MgAg₇ [No. 225] / r2SCAN / average volume per atom 17.4 A^3/atom
K₂MgGeO₄ [No. 29] / r2SCAN / ΔH_f -2.20 eV per atom